Calculated properties

When atomic I adsorbed on Ir(111) precovered with 1.9 (Cp) per nm² (1.61 nm² cell) is calculated with rev-vdW-DF2 (remark: the layer has a lower arrangement that the search missed), the Bader charge on the adsorbate (net) is -0.03 e, the ΔΦ_ads is -0.07 eV and the largest harmonic frequency of the adsorbed species is 115 cm-1.

We ran rev-vdW-DF2 on H2O adsorbed on Mo(110) precovered with 1.1 PhMe per nm² (1.75 nm² cell) and found that its Bader charge on the adsorbate (net) is -0.05 e, its ΔΦ_ads is -0.15 eV and its largest harmonic frequency of the adsorbed species is 3540 cm-1.

When AlH3(N(CH3)3)/Rh(111) precovered with Al at a density of 11.9 nm⁻² (surface cell area 1.01 nm²) is calculated with rev-vdW-DF2 (remark: the search may have missed a lower arrangement of the layer), the Bader charge on the adsorbate (net) is -0.67 e, the ΔΦ_ads is -1.54 eV and the largest harmonic frequency of the adsorbed species is 3047 cm-1.

We ran rev-vdW-DF2 on Al(CH3)2Cl2 adsorbed on Al-terminated NiAl(100) (remark: some starts fell apart, so it may be short-lived) and found that its Bader charge on the adsorbate (net) is -0.98 e, its adsorption-induced work function change at a coverage of one adsorbate per 1.0 nm² is -0.10 eV and its largest harmonic frequency of the adsorbed species is 3012 cm-1.